Relaxed structures from a DFT study of interstitial Cr in Ga3AlAs4 (P-43m)

They can include metastable forms and reference structures, such as a clean host or a free molecule. Learned potentials proposed many of the starting structures, and made any amorphous part.

A periodic cell (Al6As24CrGa18, charge +6), relaxed in HSE06:
49
Lattice="-5.6712 -5.6712 5.6712 -5.6712 5.6712 5.6712 -5.6712 0 -11.3425" pbc="T T T"
As -7.077 1.381 -7.111
Ga -8.505 -2.706 -5.675
Al -5.679 0.003 -5.658
Ga -8.506 2.727 -5.676
As -9.951 -4.277 -4.247
As -7.049 -1.422 -4.227
As -9.934 1.381 -4.233
Ga -11.234 2.948 -2.956
Ga -8.461 -0.002 -2.839
Ga -2.852 -0.014 -2.842
Ga -11.438 -2.73 -2.726
Ga -5.517 2.729 -2.722
As -9.838 -1.446 -1.439
As -4.259 -1.396 -1.42
As -12.725 1.402 -1.421
As -7.099 1.437 -1.423
As -9.949 4.232 -1.371
Ga -8.454 -2.85 0.036
Cr -14.172 0.023 -0.006
Al -11.175 -0.015 0.005
Al -5.669 0.002 -0.007
Al -0.163 -0.009 -0.011
Ga -8.477 2.825 0.014
As -9.916 -4.252 1.377
As -12.743 -1.413 1.419
As -7.08 -1.395 1.413
As -1.497 -1.447 1.439
As -9.886 1.438 1.446
As -4.234 1.432 1.412
As -7.101 4.291 1.405
Ga -5.806 2.724 2.711
Ga -5.687 -2.837 2.834
Ga -8.481 -0.011 2.832
Ga -2.879 -0.003 2.834
Ga -11.322 2.828 2.83
Ga -14.154 -0.017 2.979
As -7.125 -4.234 4.218
As -4.293 -1.418 4.229
As -9.906 -1.375 4.267
As -12.717 1.44 4.263
As -7.09 1.425 4.29
As -4.277 4.259 4.256
Ga -8.527 -2.843 5.647
Ga -8.555 2.824 5.626
Al -11.338 -0.012 5.671
Al -5.664 0.005 5.657
As -7.066 -1.439 7.043
As -9.96 1.444 7.082
Ga -8.522 -0.012 8.363

A periodic cell (Al6As24CrGa18, charge -3, net moment 3 μB), relaxed in HSE06 with forces of up to 0.13 eV/Å left:
49
Lattice="-5.6712 -5.6712 5.6712 -5.6712 5.6712 5.6712 -5.6712 0 -11.3425" pbc="T T T"
Ga -8.473 -0.021 -8.538
As -7.041 1.415 -7.162
As -9.899 -1.406 -7.096
As -9.887 4.212 -7.11
Ga -8.46 -2.918 -5.787
Al -11.308 -0.004 -5.672
Al -5.636 0.031 -5.724
Ga -8.472 2.748 -5.713
As -10.134 -4.316 -4.341
As -7.051 -1.225 -4.276
As -9.905 1.41 -4.253
Cr -8.009 -3.393 -3.36
Ga -2.83 -0.02 -2.888
Ga -11.322 2.832 -2.864
Ga -5.632 2.753 -2.866
Ga -11.278 -2.782 -2.844
Ga -8.531 -0.014 -2.791
As -12.715 1.341 -1.541
As -4.242 -1.399 -1.427
As -7.074 1.411 -1.412
As -9.916 4.24 -1.422
As -10.002 -1.32 -1.342
Ga -8.51 -2.772 -0.049
Al -5.65 0.004 -0.007
Ga -8.488 2.828 -0.009
Al -12.13 0.777 0.794
As -12.686 -1.571 1.341
As -9.874 -4.26 1.358
As -7.033 -1.425 1.404
As -9.808 1.367 1.422
As -4.224 1.411 1.399
As -7.051 4.219 1.422
Ga -5.63 -2.828 2.824
Ga -14.116 -0.137 2.758
Ga -8.43 -0.038 2.842
Ga -11.251 2.788 2.808
Ga -5.653 2.802 2.834
As -7.084 -4.275 4.188
As -9.898 -1.457 4.222
As -7.063 1.4 4.273
As -12.703 1.376 4.453
Ga -8.468 -2.859 5.634
Ga -8.527 2.818 5.647
Al -5.714 5.6 5.58
Al -11.28 -0.066 5.686
As -7.065 -1.431 7.033
As -7.1 4.212 7.044
As -9.913 1.39 7.085
Ga -8.493 -0.044 8.446

A periodic cell (Al6As24CrGa18, charge -2, net moment 4 μB), relaxed in HSE06 with forces of up to 0.15 eV/Å left:
49
Lattice="-5.6712 -5.6712 5.6712 -5.6712 5.6712 5.6712 -5.6712 0 -11.3425" pbc="T T T"
As -7.085 1.42 -7.103
Ga -8.53 -2.824 -5.702
Al -5.618 0.06 -5.722
Ga -8.502 2.823 -5.681
As -9.985 -4.318 -4.314
As -7.047 -1.35 -4.308
As -9.945 1.431 -4.272
Cr -8.491 -2.891 -2.796
Ga -11.367 -2.821 -2.849
Ga -2.826 -0.004 -2.838
Ga -8.513 0.074 -2.84
Ga -11.352 2.828 -2.838
Ga -5.659 2.827 -2.838
As -4.261 -1.395 -1.413
As -9.988 -1.329 -1.373
As -12.773 1.428 -1.414
As -7.074 1.43 -1.406
As -9.932 4.23 -1.412
Ga -8.491 -2.839 0.001
Al -5.663 0.003 0.007
Ga -8.507 2.827 0.005
Al -11.399 0.072 0.059
As -9.909 -4.246 1.413
As -12.75 -1.442 1.408
As -7.083 -1.401 1.409
As -1.433 -1.424 1.415
As -9.92 1.421 1.431
As -4.248 1.413 1.409
As -7.088 4.241 1.431
Ga -5.674 -2.814 2.829
Ga -14.169 -0.055 2.836
Ga -8.502 -0.009 2.842
Ga -2.839 -0.002 2.826
Ga -11.324 2.829 2.846
Ga -5.666 2.829 2.831
As -7.082 -4.255 4.241
As -4.25 4.241 4.242
As -9.905 -1.432 4.255
As -4.277 -1.385 4.251
As -12.671 1.315 4.326
As -7.092 1.42 4.252
Al -5.727 5.598 5.608
Ga -8.493 -2.837 5.67
Al -5.691 0.009 5.663
Ga -8.516 2.848 5.657
Al -11.26 -0.083 5.753
As -7.094 -1.395 7.076
As -9.913 1.427 7.1
Ga -8.511 -0.004 8.51

A periodic cell (Al6As24CrGa18, charge -4, net moment 4 μB), relaxed in HSE06 with forces of up to 0.15 eV/Å left:
49
Lattice="-5.6712 -5.6712 5.6712 -5.6712 5.6712 5.6712 -5.6712 0 -11.3425" pbc="T T T"
As -9.937 -1.408 -7.068
As -7.078 1.404 -7.13
Ga -8.515 2.832 -5.76
Ga -8.509 -2.82 -5.686
Al -5.638 0.052 -5.687
As -7.067 -1.376 -4.278
As -9.944 1.463 -4.309
As -12.748 4.26 -4.262
As -9.905 -4.259 -4.236
As -4.226 1.398 -4.241
Ga -11.429 -2.783 -2.909
Ga -8.566 0.081 -2.852
Ga -5.682 2.801 -2.862
Ga -2.829 -0.028 -2.816
Ga -11.347 2.838 -2.829
Cr -8.385 -2.702 -2.407
As -10.159 -1.243 -1.489
As -4.258 -1.424 -1.394
As -12.787 1.436 -1.423
As -7.08 1.394 -1.425
As -9.938 4.262 -1.409
Al -17.003 -0.002 0.002
Al -5.687 -0.018 0.009
Ga -8.484 2.835 -0.046
Ga -8.456 -2.822 0.051
Al -11.418 0.074 0.052
As -12.765 -1.478 1.356
As -9.877 1.418 1.373
As -4.259 1.395 1.401
As -7.104 4.222 1.425
As -7.058 -1.384 1.484
Ga -14.134 -0.096 2.821
Ga -2.845 -0.027 2.823
Ga -11.257 2.808 2.808
Ga -5.678 2.813 2.826
Ga -5.663 -2.83 2.866
Ga -8.519 0.005 2.86
As -9.939 -1.458 4.236
As -12.558 1.19 4.177
As -7.074 -4.272 4.267
As -7.094 1.416 4.261
Ga -8.529 -2.865 5.631
Al -11.277 -0.096 5.742
Al -5.688 0.002 5.667
Ga -8.499 2.833 5.682
As -7.159 -1.394 7.011
As -9.934 1.424 7.095
Ga -8.511 0.016 8.498
As -9.953 -1.394 9.897

A periodic cell (Al6As24CrGa18, charge +6, net moment 4 μB), relaxed in HSE06:
49
Lattice="-5.6712 -5.6712 5.6712 -5.6712 5.6712 5.6712 -5.6712 0 -11.3425" pbc="T T T"
As -7.085 1.396 -7.104
Ga -8.509 -2.686 -5.666
Al -5.686 0.011 -5.653
Ga -8.516 2.718 -5.663
As -9.931 -4.246 -4.245
As -7.071 -1.38 -4.218
As -9.942 1.385 -4.226
Ga -11.239 2.948 -2.942
Ga -5.678 -2.83 -2.842
Ga -8.483 0.011 -2.823
Ga -2.869 0.008 -2.83
Ga -11.448 -2.719 -2.721
Ga -5.559 2.753 -2.718
As -7.07 -4.232 -1.389
As -15.607 -1.401 -1.399
As -9.871 -1.416 -1.418
As -4.286 -1.406 -1.397
As -12.766 1.432 -1.404
As -7.121 1.441 -1.396
As -9.95 4.25 -1.355
Ga -8.475 -2.833 0.016
Cr -14.186 0.018 0.007
Al -11.216 0.012 0.011
Al -5.682 0.02 0.005
Al -0.144 0.01 0.016
Ga -8.502 2.83 0.024
As -9.929 -4.229 1.403
As -12.775 -1.402 1.425
As -7.094 -1.411 1.438
As -1.493 -1.429 1.44
As -4.257 1.44 1.424
As -7.13 4.296 1.428
As -9.906 1.441 1.47
Ga -5.804 2.752 2.741
Ga -5.67 -2.833 2.841
Ga -8.486 -0.002 2.836
Ga -2.868 0.006 2.84
Ga -14.191 0.013 2.978
As -7.134 -4.232 4.24
As -4.292 -1.385 4.242
As -9.921 -1.376 4.284
As -7.111 1.429 4.299
Ga -8.521 -2.838 5.661
Al -11.351 0.002 5.68
Al -5.675 0.011 5.665
Ga -8.551 2.833 5.653
As -7.085 -1.42 7.049
As -9.969 1.437 7.086
Ga -8.507 0.014 8.382

A periodic cell (Al6As24CrGa18, charge +3, net moment 3 μB), relaxed in DD-RSH-CAM:
49
Lattice="-5.6712 -5.6712 5.6712 -5.6712 5.6712 5.6712 -5.6712 0 -11.3425" pbc="T T T"
As -7.096 1.402 -7.079
Ga -8.682 -2.721 -5.849
Al -5.699 -0.002 -5.66
Ga -8.536 2.843 -5.711
As -9.902 -4.272 -4.276
As -7.097 -1.504 -4.276
As -9.926 1.405 -4.282
As -4.274 1.4 -4.268
As -12.751 4.253 -4.25
Ga -11.376 -2.864 -2.854
Ga -8.505 -0.008 -2.881
Ga -2.801 0.024 -2.863
Ga -11.357 2.8 -2.865
Ga -5.508 -2.717 -2.708
As -9.856 -1.503 -1.517
As -7.097 1.405 -1.466
As -12.798 1.393 -1.397
As -4.164 -1.322 -1.332
As -10.028 4.161 -1.339
Al -11.233 -0.131 -0.155
Ga -8.516 -2.869 -0.009
Al -5.703 0.027 -0.002
Ga -8.491 2.803 -0.019
As -12.761 -1.36 1.389
As -7.114 -1.416 1.37
Cr -12.786 1.423 1.416
As -9.981 1.396 1.398
As -4.269 1.416 1.396
As -7.106 4.247 1.387
Ga -5.722 -2.862 2.782
Ga -11.328 -2.828 2.831
Ga -8.534 -0.062 2.84
Ga -2.831 0.023 2.797
Ga -5.696 2.811 2.8
Ga -14.317 -0.159 2.957
As -4.374 -1.325 4.14
As -12.738 1.403 4.203
As -7.123 1.411 4.209
As -4.29 4.219 4.228
As -7.066 -4.257 4.268
As -9.926 -1.451 4.256
Al -5.667 5.62 5.637
Ga -8.506 -2.861 5.667
Al -11.317 -0.052 5.655
Al -5.723 0.028 5.664
Ga -8.478 2.807 5.684
As -7.085 -1.425 7.074
As -9.94 1.411 7.066
Ga -8.565 -0.066 8.48

A periodic cell (Al6As24CrGa18, charge +2, net moment 4 μB), relaxed in DD-RSH-CAM:
49
Lattice="-5.6712 -5.6712 5.6712 -5.6712 5.6712 5.6712 -5.6712 0 -11.3425" pbc="T T T"
As -7.123 1.403 -7.07
Ga -8.706 -2.739 -5.801
Al -5.706 -0.008 -5.672
Ga -8.547 2.851 -5.689
As -9.989 -4.279 -4.272
As -7.098 -1.489 -4.271
As -9.934 1.407 -4.258
As -4.27 1.401 -4.293
As -12.764 4.233 -4.24
Ga -11.417 -2.861 -2.854
Ga -8.501 -0.008 -2.867
Ga -2.806 0.024 -2.88
Ga -11.374 2.793 -2.832
As -9.873 -1.51 -1.521
As -7.067 1.404 -1.473
As -4.164 -1.339 -1.356
As -12.797 1.381 -1.361
As -10.007 4.155 -1.334
Al -11.203 -0.114 -0.12
Ga -8.497 -2.874 -0.038
Al -5.686 0.016 -0.008
Ga -8.45 2.8 -0.015
As -12.76 -1.37 1.391
As -7.097 -1.435 1.36
Cr -12.797 1.422 1.415
As -9.895 1.382 1.389
As -4.268 1.418 1.394
As -7.079 4.261 1.378
Ga -5.713 -2.871 2.782
Ga -11.317 -2.82 2.813
Ga -8.486 -0.046 2.827
Ga -2.842 0.017 2.8
Ga -5.688 2.823 2.805
Ga -14.355 -0.134 2.919
Ga -11.154 2.926 2.914
As -9.912 -1.431 4.237
As -4.373 -1.337 4.158
As -12.741 1.392 4.168
As -7.099 1.411 4.226
As -4.3 4.235 4.246
As -7.089 -4.258 4.251
Al -11.322 -0.028 5.627
Al -5.714 5.63 5.645
Ga -8.512 -2.846 5.661
Al -5.718 0.026 5.679
Ga -8.486 2.799 5.684
As -7.112 -1.409 7.082
As -9.939 1.396 7.066
Ga -8.562 -0.04 8.51

A periodic cell (Al6As24CrGa18, charge +1, net moment 5 μB), relaxed in DD-RSH-CAM with forces of up to 0.11 eV/Å left:
49
Lattice="-5.6712 -5.6712 5.6712 -5.6712 5.6712 5.6712 -5.6712 0 -11.3425" pbc="T T T"
Ga -8.505 -0.048 -8.487
As -9.928 -1.418 -7.059
As -7.025 1.375 -7.016
Al -11.289 0.074 -5.704
Al -11.396 -5.592 -5.588
Ga -8.494 -2.822 -5.648
Al -5.616 -0.04 -5.592
Ga -8.496 2.856 -5.588
As -12.693 -1.346 -4.294
As -9.899 -4.245 -4.226
As -7.086 -1.414 -4.222
As -9.922 1.428 -4.218
As -12.751 4.25 -4.238
Cr -14.184 -2.789 -2.804
Ga -11.27 -2.813 -2.808
Ga -5.666 -2.837 -2.815
Ga -8.497 0.009 -2.814
Ga -2.843 0.008 -2.817
Ga -14.179 0.078 -2.815
Ga -11.336 2.85 -2.805
As -7.08 -4.241 -1.391
As -9.909 -1.388 -1.376
As -4.253 -1.412 -1.403
As -12.743 1.434 -1.383
As -7.091 1.435 -1.403
As -9.915 4.265 -1.398
As -15.663 -1.339 -1.327
Ga -8.5 -2.832 0.02
Al -11.333 0.018 0.023
Al -5.723 -0.038 -0.032
Ga -8.509 2.839 0.018
As -9.918 -4.235 1.445
As -12.737 -1.387 1.443
As -7.094 -1.409 1.44
As -9.925 1.427 1.432
As -4.308 1.378 1.385
As -7.1 4.283 1.417
Ga -8.516 0.008 2.844
Ga -11.341 -2.826 2.856
Ga -5.673 -2.819 2.85
Ga -14.162 0.009 2.869
Ga -5.74 2.861 2.853
As -7.088 -4.244 4.26
As -9.945 -1.387 4.268
As -7.106 1.425 4.272
Ga -8.513 -2.814 5.627
Al -11.347 0.018 5.69
Ga -8.515 2.849 5.688
As -9.94 1.438 7.096

A periodic cell (Al6As24CrGa18, net moment 4 μB), relaxed in DD-RSH-CAM:
49
Lattice="-5.6712 -5.6712 5.6712 -5.6712 5.6712 5.6712 -5.6712 0 -11.3425" pbc="T T T"
As -7.103 1.342 -7.11
Ga -8.518 -2.823 -5.698
Al -5.692 -0.059 -5.692
Ga -8.515 2.756 -5.694
As -7.086 -1.462 -4.269
As -9.932 1.341 -4.283
As -4.255 1.342 -4.291
As -10.005 -4.249 -4.219
Ga -8.515 -0.067 -2.859
Ga -2.846 -0.059 -2.859
Ga -11.285 2.87 -2.934
Ga -11.419 -2.802 -2.787
Ga -5.614 2.703 -2.789
As -12.697 1.424 -1.506
As -9.918 -1.461 -1.417
As -4.268 -1.475 -1.443
As -7.102 1.337 -1.42
As -9.936 4.213 -1.415
Ga -8.503 -2.898 -0.01
Al -11.315 -0.05 -0.023
Al -5.681 -0.07 -0.025
Cr -14.194 -0.038 -0.042
Ga -8.518 2.767 -0.024
As -7.09 -1.476 1.394
As -4.262 1.34 1.373
As -9.935 1.366 1.403
As -7.109 4.201 1.374
As -12.696 -1.517 1.455
Ga -5.756 2.696 2.739
Ga -5.689 -2.9 2.81
Ga -8.521 -0.061 2.806
Ga -2.856 -0.065 2.814
Ga -11.349 2.777 2.817
Ga -14.186 -0.056 2.859
As -7.104 -4.308 4.225
As -9.931 -1.466 4.248
As -4.286 -1.463 4.226
As -7.116 1.342 4.246
As -12.756 1.367 4.242
As -4.344 4.14 4.173
Ga -8.521 -2.906 5.643
Al -11.358 -0.054 5.646
Al -5.679 -0.056 5.648
Ga -8.533 2.77 5.638
Al -5.722 5.622 5.65
As -7.106 -1.462 7.043
As -7.119 4.21 7.047
As -9.958 1.367 7.052
Ga -8.527 -0.053 8.435

A periodic cell (Al6As24CrGa18, net moment 4 μB), relaxed in DD-RSH-CAM:
49
Lattice="-5.6712 -5.6712 5.6712 -5.6712 5.6712 5.6712 -5.6712 0 -11.3425" pbc="T T T"
As -7.099 1.414 -7.093
Ga -8.52 -2.815 -5.719
Al -5.617 0.052 -5.726
Ga -8.517 2.837 -5.681
As -9.981 -4.325 -4.305
As -7.025 -1.345 -4.313
As -9.939 1.422 -4.267
Ga -11.397 -2.815 -2.845
Cr -8.507 -2.839 -2.837
Ga -2.829 0 -2.843
Ga -8.507 0.05 -2.836
Ga -11.349 2.841 -2.845
As -4.242 -1.4 -1.4
As -9.99 -1.344 -1.357
As -12.764 1.42 -1.425
As -7.07 1.422 -1.407
As -9.933 4.234 -1.405
Ga -8.491 -2.814 0.043
Al -5.665 0.01 -0.002
Ga -8.493 2.838 0.005
Al -11.398 0.052 0.056
As -9.917 -4.252 1.422
As -12.752 -1.438 1.407
As -7.065 -1.398 1.421
As -9.91 1.415 1.419
As -4.254 1.413 1.412
As -7.081 4.241 1.428
Ga -11.331 -2.831 2.842
Ga -5.671 -2.846 2.835
Ga -14.178 -0.089 2.835
Ga -8.503 -0.001 2.841
Ga -2.836 -0.001 2.827
Ga -5.67 2.806 2.835
Ga -11.285 2.855 2.842
As -7.089 -4.251 4.248
As -4.275 -1.398 4.248
As -4.258 4.241 4.241
As -9.911 -1.426 4.257
As -12.699 1.345 4.3
As -7.088 1.413 4.26
Al -5.72 5.617 5.62
Ga -8.505 -2.856 5.672
Al -11.292 -0.053 5.722
Al -5.675 0.01 5.672
Ga -8.509 2.816 5.667
As -7.097 -1.401 7.067
As -9.924 1.42 7.096
As -7.1 4.243 7.083
Ga -8.511 -0.001 8.511

A periodic cell (Al6As24CrGa18, charge +4, net moment 2 μB), relaxed in DD-RSH-CAM with forces of up to 0.18 eV/Å left:
49
Lattice="-5.6712 -5.6712 5.6712 -5.6712 5.6712 5.6712 -5.6712 0 -11.3425" pbc="T T T"
As -7.166 1.377 -7.086
Ga -8.503 -2.829 -5.829
Al -5.614 0.075 -5.758
Ga -8.551 2.833 -5.693
As -9.996 -4.305 -4.309
As -7.067 -1.407 -4.291
As -9.969 1.42 -4.288
As -4.284 1.383 -4.218
Ga -8.514 0.12 -2.855
Ga -11.365 2.833 -2.869
Cr -8.526 -2.888 -2.844
Ga -11.511 -2.845 -2.841
Ga -2.824 -0.022 -2.846
Ga -5.676 2.834 -2.827
As -12.757 1.383 -1.469
As -9.972 -1.416 -1.403
As -4.229 -1.403 -1.395
As -7.074 1.419 -1.403
As -9.958 4.215 -1.405
Al -5.674 -0.023 -0.006
Al -11.404 0.061 0.043
Ga -8.488 2.831 -0.002
Ga -8.529 -2.834 0.127
As -12.746 -1.457 1.376
As -7.065 -1.408 1.43
As -1.433 -1.413 1.405
As -9.88 1.377 1.394
As -4.283 1.406 1.396
As -7.093 4.253 1.411
Ga -5.682 -2.874 2.821
Ga -14.181 -0.133 2.817
Ga -8.493 -0.023 2.849
Ga -2.873 -0.023 2.792
Ga -11.191 2.832 2.811
Ga -5.681 2.801 2.821
As -7.114 -4.239 4.237
As -9.931 -1.416 4.243
As -4.304 -1.405 4.219
As -7.082 1.406 4.244
As -4.272 4.252 4.231
As -12.723 1.37 4.295
Al -5.77 5.602 5.566
Ga -8.544 -2.873 5.658
Al -11.259 -0.068 5.747
Al -5.696 -0.02 5.654
Ga -8.49 2.797 5.654
As -7.137 -1.408 7.043
As -9.917 1.433 7.081
Ga -8.535 -0.022 8.488

A periodic cell (Al6As24CrGa18, charge -2, net moment 2 μB), relaxed in DD-RSH-CAM with forces of up to 0.21 eV/Å left:
49
Lattice="-5.6712 -5.6712 5.6712 -5.6712 5.6712 5.6712 -5.6712 0 -11.3425" pbc="T T T"
As -7.047 1.407 -7.161
Ga -8.539 -2.84 -5.828
Al -5.609 0.036 -5.761
Al -11.331 0.009 -5.668
Ga -8.482 2.781 -5.715
As -10.082 -4.309 -4.453
As -6.987 -1.322 -4.349
As -9.893 1.385 -4.266
Cr -8.194 -3.227 -3.156
Ga -11.299 -2.841 -2.907
Ga -8.479 -0.061 -2.86
Ga -2.813 -0.013 -2.896
Ga -11.303 2.819 -2.854
Ga -5.629 2.779 -2.855
Ga -14.147 -0.029 -2.833
As -12.726 1.39 -1.466
As -9.915 -1.437 -1.439
As -4.197 -1.361 -1.383
As -7.071 1.381 -1.44
As -9.913 4.237 -1.424
Ga -8.459 -2.824 -0.032
Al -5.661 0.012 -0.005
Ga -8.491 2.813 -0.033
Al -12.175 0.797 0.851
As -12.686 -1.537 1.345
As -9.881 -4.273 1.362
As -7.058 -1.41 1.396
As -9.863 1.408 1.424
As -4.229 1.409 1.389
As -7.062 4.199 1.41
Ga -5.651 -2.842 2.812
Ga -14.126 -0.138 2.778
Ga -8.492 -0.028 2.831
Ga -2.8 -0.013 2.79
Ga -5.663 2.771 2.828
Ga -11.195 2.855 2.881
As -7.079 -4.276 4.198
As -9.894 -1.467 4.241
As -4.276 -1.361 4.21
As -4.234 4.197 4.219
As -7.087 1.386 4.261
As -12.586 1.389 4.424
Ga -8.461 -2.868 5.647
Al -5.724 5.569 5.562
Al -11.258 -0.095 5.715
Ga -8.518 2.787 5.668
As -7.064 -1.42 7.055
As -9.906 1.376 7.11
As -7.082 4.2 7.062

A periodic cell (Al6As24CrGa18, charge -2, net moment 4 μB), relaxed in DD-RSH-CAM with forces of up to 0.15 eV/Å left:
49
Lattice="-5.6712 -5.6712 5.6712 -5.6712 5.6712 5.6712 -5.6712 0 -11.3425" pbc="T T T"
As -7.047 1.403 -7.164
As -9.882 -1.432 -7.085
Ga -8.418 -2.931 -5.715
Al -11.301 -0.016 -5.7
Al -5.611 0.058 -5.74
Ga -8.477 2.768 -5.718
As -9.966 -4.364 -4.334
As -7.006 -1.312 -4.331
As -9.9 1.387 -4.28
Cr -8.482 -2.818 -2.855
Ga -2.812 -0.032 -2.863
Ga -11.321 2.821 -2.897
Ga -5.625 2.768 -2.866
Ga -11.291 -2.793 -2.843
Ga -8.533 -0.005 -2.797
As -12.726 1.363 -1.551
As -4.258 -1.425 -1.45
As -7.049 1.389 -1.429
As -9.947 4.202 -1.403
As -10.063 -1.27 -1.275
Ga -8.495 -2.796 -0.044
Al -5.633 -0.016 -0.023
Ga -8.461 2.819 -0.023
Al -12.016 0.691 0.671
As -9.856 -4.271 1.37
As -12.723 -1.522 1.38
As -7.024 -1.444 1.385
As -9.801 1.371 1.404
As -4.217 1.39 1.382
As -7.046 4.228 1.401
Ga -5.61 -2.839 2.816
Ga -14.164 -0.153 2.807
Ga -8.437 -0.055 2.834
Ga -2.812 -0.034 2.805
Ga -11.301 2.752 2.76
Ga -5.646 2.782 2.803
As -7.048 -4.275 4.197
As -9.885 -1.469 4.227
As -7.051 1.392 4.249
As -4.23 4.203 4.217
As -12.7 1.301 4.293
Ga -8.458 -2.882 5.635
Ga -8.504 2.822 5.617
Al -5.693 5.598 5.584
Al -11.266 -0.072 5.68
As -7.047 -1.443 7.029
As -9.899 1.399 7.05
As -7.082 4.226 7.033
Ga -8.502 -0.058 8.44

A periodic cell (Al6As24CrGa18, charge -4), relaxed in DD-RSH-CAM with forces of up to 0.11 eV/Å left:
49
Lattice="-5.6712 -5.6712 5.6712 -5.6712 5.6712 5.6712 -5.6712 0 -11.3425" pbc="T T T"
As -7.121 1.353 -7.118
Al -11.299 -0.005 -5.657
Al -5.682 0.007 -5.691
Ga -8.466 2.776 -5.66
Ga -8.544 -2.764 -5.611
As -10.205 -4.111 -4.368
As -12.725 -1.388 -4.255
As -7.053 -1.394 -4.25
As -4.286 1.407 -4.27
As -9.94 1.449 -4.225
Ga -8.476 0.026 -2.874
Ga -2.873 -0.023 -2.88
Ga -11.349 2.918 -2.818
Ga -11.382 -2.777 -2.733
Ga -5.62 2.782 -2.726
As -15.53 -1.36 -1.379
As -9.826 -1.416 -1.446
As -4.264 -1.421 -1.426
As -12.702 1.387 -1.413
As -7.102 1.396 -1.372
As -9.899 4.278 -1.395
As -7.07 -4.228 -1.321
Al -11.236 -0.05 -0.033
Al -5.654 0.004 0.004
Ga -8.503 2.826 0.03
Ga -8.489 -2.803 0.075
Cr -13.867 0.33 0.545
As -12.543 -1.6 1.31
As -7.042 -1.376 1.448
As -9.917 1.397 1.441
As -4.261 1.46 1.383
As -7.064 4.252 1.424
Ga -5.664 -2.84 2.842
Ga -2.853 -0.017 2.751
Ga -11.369 2.803 2.848
Ga -8.458 0.027 2.865
Ga -14.174 0.065 2.876
Ga -5.632 2.871 2.86
As -7.142 -4.263 4.181
As -4.237 -1.395 4.23
As -9.887 -1.388 4.282
As -7.038 1.423 4.281
Al -5.743 -5.645 5.6
Ga -8.524 2.817 5.645
Ga -8.454 -2.812 5.667
Al -11.319 -0.005 5.694
As -7.092 4.258 7.027
As -9.936 1.42 7.076
Ga -8.479 0.036 8.469

A periodic cell (Al6As24CrGa18, charge -4, net moment 4 μB), relaxed in DD-RSH-CAM with forces of up to 0.11 eV/Å left:
49
Lattice="-5.6712 -5.6712 5.6712 -5.6712 5.6712 5.6712 -5.6712 0 -11.3425" pbc="T T T"
As -7.089 1.362 -7.135
Ga -8.551 -2.723 -5.718
Al -11.321 0.024 -5.654
Al -5.686 -0.011 -5.673
Ga -8.432 2.774 -5.671
As -10.151 -4.002 -4.374
As -7.079 -1.412 -4.259
As -4.243 1.373 -4.276
As -12.753 -1.356 -4.243
As -9.915 1.445 -4.249
Ga -8.481 0.014 -2.871
Ga -2.843 -0.037 -2.864
Ga -11.312 2.917 -2.867
Ga -14.146 0.053 -2.815
Ga -11.394 -2.729 -2.743
Ga -5.555 2.725 -2.709
As -15.566 -1.389 -1.396
As -9.855 -1.38 -1.421
As -4.268 -1.425 -1.423
As -7.1 1.384 -1.384
As -12.7 1.464 -1.387
As -7.046 -4.234 -1.32
As -9.92 4.228 -1.346
Ga -8.495 -2.813 0.039
Al -11.256 -0.029 0.008
Al -5.671 -0.018 -0.009
Ga -8.498 2.801 0.044
Cr -14.117 0.063 0.458
As -12.498 -1.643 1.36
As -7.069 -1.388 1.429
As -1.383 -1.359 1.353
As -4.27 1.449 1.355
As -7.057 4.247 1.422
As -9.913 1.392 1.457
Ga -2.843 0.027 2.736
Ga -5.673 -2.826 2.832
Ga -11.359 2.81 2.841
Ga -5.644 2.832 2.836
Ga -14.125 -0.032 2.937
Ga -8.473 0.005 2.871
As -7.137 -4.24 4.187
As -4.268 -1.328 4.194
As -9.902 -1.38 4.302
As -7.063 1.435 4.279
Al -5.706 -5.571 5.603
Ga -8.459 -2.801 5.676
Al -11.306 0.024 5.728
Ga -8.504 2.851 5.666
As -9.9 1.441 7.111

A periodic cell (Al6As24CrGa18, charge +6), relaxed in DD-RSH-CAM:
49
Lattice="-5.6712 -5.6712 5.6712 -5.6712 5.6712 5.6712 -5.6712 0 -11.3425" pbc="T T T"
As -7.067 1.35 -7.119
Ga -8.506 -2.651 -5.672
Ga -8.503 2.65 -5.675
Al -5.685 0.011 -5.633
As -9.857 -4.342 -4.321
As -7.038 -1.424 -4.22
As -9.941 1.349 -4.228
Ga -11.152 3.04 -3.034
Ga -8.444 0.008 -2.84
Ga -2.87 -0.019 -2.821
Ga -11.514 -2.64 -2.655
Ga -5.44 2.649 -2.633
As -9.824 -1.44 -1.439
As -4.276 -1.406 -1.423
As -7.106 1.427 -1.403
As -15.529 -1.342 -1.331
As -12.83 1.332 -1.346
As -9.958 4.236 -1.337
Ga -8.456 -2.835 0.034
Cr -14.178 0.021 -0.002
Al -11.141 -0.004 0.002
Al -5.671 -0.009 -0.006
Al -0.199 -0.005 -0.004
Ga -8.48 2.829 0.02
As -12.833 -1.342 1.334
As -9.904 -4.253 1.368
As -7.059 -1.406 1.417
As -1.516 -1.446 1.439
As -9.884 1.432 1.449
As -4.229 1.421 1.393
As -7.102 4.316 1.408
Ga -5.887 2.646 2.624
Ga -5.7 -2.848 2.819
Ga -8.46 -0.017 2.819
Ga -2.892 0.007 2.839
Ga -11.307 2.82 2.845
Ga -14.156 -0.005 3.033
As -7.121 -4.237 4.216
As -4.3 -1.423 4.218
As -9.905 -1.353 4.261
As -12.707 1.443 4.278
As -7.098 1.421 4.298
Ga -8.526 -2.843 5.643
Al -5.655 0.008 5.631
Ga -8.551 2.833 5.63
Al -11.341 -0.01 5.669
As -7.058 -1.433 7.008
As -9.972 1.441 7.061
Ga -8.524 -0.003 8.305
